half-Heusler MgCuSb [F-43m] by time-dependent LDA → main peak of electron energy loss by TDDFT 14.7 eV